DFT results

the gas-phase protolysis Mo(CH2CHCH2)Cp(CO)2 + (CH3)2NNH2 → Mo(CH3N(CH3)NH)Cp(CO)2 + CH3CHCH2 / ωB97X-D3(BJ) / d(Mo-C) for the reacting bond of reactant 1: 2.20 Å / Mayer bond order of the reacting Mo-C bond in the first reactant: 1.98 / q(Mo) (Hirshfeld, reactant 1): 0.38 e / R_H–N (reacting bond in reactant 2): 1.01 Å / MBO of the reacting H–N bond in reactant 2: 0.99
gas-phase ligand-exchange reaction Mo(CH3)Cl4 + Al(CH3)3 → Mo(CH3)2Cl3 + Al(CH3)2Cl / ωB97X-D3(BJ) / interatomic distance R(Mo-C) of the newly created bond in the first product: 2.09 Å / Mayer bond order (MBO) of the newly formed Mo–C bond in the first product: 1.11 / first product's Hirshfeld charge on molybdenum: 0.66 e / length of the newly formed Al–Cl bond in the second product: 2.11 Å / Mayer bond order (MBO) of the newly formed Al–Cl bond in the second product: 1.14 / net charge on Al in the second product from Hirshfeld population analysis: 0.58 e